Calculated properties

## a single Ta adatom at an A step (with a square microfacet) of Ni(111)
RPBE results
remark: the same calculation in r2SCAN+rVV10 missed its lab check on metal adatoms; one such structure, met by chance
atomic adsorption energy with respect to the isolated atom, once incorporated into or reconstructing the surface: -7.559 eV

## one adsorbed Ru atom on the bare (10-10) surface of GaN
r2SCAN+rVV10 results
remark: this method missed its lab check on metal adatoms; a lower site may have been missed; one such structure, met by chance
atomic adsorption energy with respect to the isolated atom, once incorporated into or reconstructing the surface: -3.093 eV